Computed values

Within r2SCAN meta-GGA, TiNbN2 (space group P4/mmm, No. 123) is found to have a highest mode slope of 3.7 cm-1/GPa, a highest mode Gruneisen parameter of 2.13, a least Gruneisen parameter of modes from 50 cm-1 of 1.23 and a bulk modulus of 310 GPa. ordered Na1.5Li1.5ScF6 (space group Ia-3d, No. 230) was studied in r2SCAN meta-GGA, where its rms displacement along one axis at 0 K (Na) equals 0.071 Å, its rms displacement along one axis at 0 K (Li) equals 0.081 Å, its rms displacement along one axis at 0 K (Sc) equals 0.046 Å and its rms displacement along one axis at 0 K (F) equals 0.068 Å.